Simulation summary

When PtNi$_{9}$Ti$_{2}$ (P4/mmm, #123) is calculated with DFT-r2SCAN, the permittivity at 633 nm (ε1) is -0.35 and the permittivity at 633 nm (ε2) is 31.
When SnIn$_{3}$Sr (Cmcm, #63) is calculated with DFT-r2SCAN, the permittivity at 633 nm (ε1) is 2.0 and the permittivity at 633 nm (ε2) is 28.
We ran DFT-r2SCAN on Ir$_{4}$Ti$_{4}$Zr$_{5}$ (I4/m, #87) and found that its permittivity at 633 nm (ε1) is 2.0 and its permittivity at 633 nm (ε2) is 21.
We ran DFT-r2SCAN on Cu$_{2}$BaP$_{2}$ (I4/mmm, #139) and found that its permittivity at 633 nm (ε1) is 11 and its permittivity at 633 nm (ε2) is 14.
When V$_{2}$HfB$_{4}$ (Immm, #71) is calculated with DFT-r2SCAN, the permittivity at 633 nm (ε1) is 0.64 and the permittivity at 633 nm (ε2) is 21.
When CuNbGe$_{2}$ (P4/nmm, #129) is calculated with DFT-r2SCAN, the permittivity at 633 nm (ε1) is 14 and the permittivity at 633 nm (ε2) is 30.
When Pd$_{12}$Y$_{4}$P (Im$\bar{3}$m, #229) is calculated with DFT-r2SCAN, the permittivity at 633 nm (ε1) is 9.2 and the permittivity at 633 nm (ε2) is 21.
When InAg$_{2}$Ca$_{2}$ (P4/mbm, #127) is calculated with DFT-r2SCAN, the permittivity at 633 nm (ε1) is -8.9 and the permittivity at 633 nm (ε2) is 11.
When La4IrPSe2 (P2/m) is calculated with r2SCAN+rVV10, the permittivity at 633 nm (ε1) is 9.8 and the permittivity at 633 nm (ε2) is 2.9.
We ran r2SCAN+rVV10 on Au$_{4}$Ba$_{3}$Sb$_{4}$ (C2/m, #12) and found that its permittivity at 633 nm (ε1) is 2.9 and its permittivity at 633 nm (ε2) is 17.
When Cu$_{4}$PdCa (P$\bar{6}$m2, #187) is calculated with DFT-r2SCAN, the permittivity at 633 nm (ε1) is -8.4 and the permittivity at 633 nm (ε2) is 11.
We ran DFT-r2SCAN on MnFe5 (Cmmm) and found that its permittivity at 633 nm (ε1) is 0.02 and its permittivity at 633 nm (ε2) is 15.
We ran DFT-r2SCAN on SrCuZnAl (R3m) and found that its permittivity at 633 nm (ε1) is -5.5 and its permittivity at 633 nm (ε2) is 7.9.
We ran DFT-r2SCAN on In$_{8}$Pd$_{4}$Sr (I4/mmm, #139) and found that its permittivity at 633 nm (ε1) is -10 and its permittivity at 633 nm (ε2) is 22.
When Zn$_{3}$MnSc$_{4}$ (P4/mmm, #123) is calculated with DFT-r2SCAN, the permittivity at 633 nm (ε1) is 0.71 and the permittivity at 633 nm (ε2) is 13.
We ran DFT-r2SCAN on AlIrY$_{4}$ (F$\bar{4}$3m, #216) and found that its permittivity at 633 nm (ε1) is 4.9 and its permittivity at 633 nm (ε2) is 15.
We ran DFT-r2SCAN on Mn5AuS8 (F-43m) and found that its permittivity at 633 nm (ε1) is 5.6 and its permittivity at 633 nm (ε2) is 7.9.
When Au$_{2}$RhMg (I4/mmm, #139) is calculated with DFT-r2SCAN, the permittivity at 633 nm (ε1) is -3.9 and the permittivity at 633 nm (ε2) is 20.
We ran DFT-r2SCAN on Pd$_{3}$LaSi (P4mm, #99) and found that its permittivity at 633 nm (ε1) is -5.4 and its permittivity at 633 nm (ε2) is 15.
We ran r2SCAN+rVV10 on ZnSrSb$_{2}$ (Pnma, #62) and found that its permittivity at 633 nm (ε1) is 6.8 and its permittivity at 633 nm (ε2) is 8.9.
When In$_{2}$Mg$_{3}$Ba (P6$_{3}$/mmc, #194) is calculated with DFT-r2SCAN, the permittivity at 633 nm (ε1) is -12 and the permittivity at 633 nm (ε2) is 19.
When Ga$_{7}$ZnBa$_{2}$ (P$\bar{4}$m2, #115) is calculated with DFT-r2SCAN, the permittivity at 633 nm (ε1) is 2.2 and the permittivity at 633 nm (ε2) is 28.
We ran DFT-r2SCAN on PbIr2O6 (P-31m) and found that its permittivity at 633 nm (ε1) is 1.2 and its permittivity at 633 nm (ε2) is 3.5.
We ran DFT-r2SCAN on RhTi$_{2}$Si$_{2}$ (P4/mbm, #127) and found that its permittivity at 633 nm (ε1) is 9.0 and its permittivity at 633 nm (ε2) is 24.
When ThZn4Ga3 (P4/mmm) is calculated with DFT-r2SCAN, the permittivity at 633 nm (ε1) is 6.5 and the permittivity at 633 nm (ε2) is 25.
When RhCr$_{3}$N (Pm$\bar{3}$m, #221) is calculated with DFT-r2SCAN, the permittivity at 633 nm (ε1) is -2.6 and the permittivity at 633 nm (ε2) is 24.
We ran DFT-r2SCAN on Pd$_{2}$Mg$_{4}$Ba (P4$_{2}$/mnm, #136) and found that its permittivity at 633 nm (ε1) is -9.2 and its permittivity at 633 nm (ε2) is 13.
When NiPtSi2 (P4mm) is calculated with DFT-r2SCAN, the permittivity at 633 nm (ε1) is 12 and the permittivity at 633 nm (ε2) is 20.
We ran DFT-r2SCAN on Nb$_{12}$P$_{7}$ (P$\bar{6}$, #174) and found that its permittivity at 633 nm (ε1) is -0.99 and its permittivity at 633 nm (ε2) is 29.
When MgLa$_{3}$ (C2/m, #12) is calculated with DFT-r2SCAN, the permittivity at 633 nm (ε1) is -16 and the permittivity at 633 nm (ε2) is 23.
We ran DFT-r2SCAN on Mg$_{5}$Ge$_{3}$ (I4/mcm, #140) and found that its permittivity at 633 nm (ε1) is 9.8 and its permittivity at 633 nm (ε2) is 32.
When Ni$_{6}$MgLa$_{12}$ (Im$\bar{3}$, #204) is calculated with DFT-r2SCAN, the permittivity at 633 nm (ε1) is -6.6 and the permittivity at 633 nm (ε2) is 17.